We ran DFT (PBEsol) on LiGe [I41/a] and found that its ΔEf is -0.30 eV/atom. We ran DFT (r2SCAN) on GaMo3Te3 [P63/m] and found that its ΔEf is -0.22 eV/atom.